Within r2SCAN+rVV10, orthorhombic Mn2NiTe2 (space group Ibam) is found to have an occupation n_3d per Ni atom of 9.0, a DOS-weighted average of E − E_VBM over occupied Ni 3d states of -1.93 eV, an occupation n_3d per Mn atom of 5.4, a DOS-weighted average of E − E_VBM over occupied Mn 3d states of -3.84 eV, an occupation n_5s per Te atom of 1.8 and a DOS-weighted average of E − E_VBM over occupied Te 5s states of -12.62 eV.